Computed values

According to PBEsol, the band of the Si-O stretch of OH bonded to Si (mixed with the bend of OH bonded to Si; the lower in wavenumber of 2 such; 2 modes per cell) at the reacting site after the step O-H* + SiMe3(OEt) → O-SiMe2(OEt)* + CH4 on α-cristobalite SiO2(101) with 4.9 single silanols per nm² (1.6 nm² cell) (remark: the product may have lower forms) has an average length of the stretching bonds of 1.631 Å.